Computed values

crystal	system	method	remark	²⁹Si principal hyperfine coupling constant (smallest in magnitude) [MHz]	²⁹Si hyperfine parameter A2 (principal values ordered by magnitude) [MHz]	largest-magnitude principal value of the ²⁹Si hyperfine tensor [MHz]
elemental silicon (Si)	aluminum–chromium defect pair (Al_Si–Cr_i), charge +1, spin 2, about Cs symmetry, nucleus: Si with 4 Si at 2.33 to 2.42 Å and 1 Cr at 2.53 Å, 2.53 Å from the atom with the most spin, mean of 2 alike	HSE	the isotropic part lacks core polarization	5.91	7.66	9.49